Calculated properties

At the DFT (PBEsol) level, wurtzite GaP (P6₃mc) (sheared by +1.8% between the [0001] and [112̄0] axes) shows an E_strained − E_unstrained of 0.864 meV atom⁻¹ and a shear stress σs of 0.767 GPa.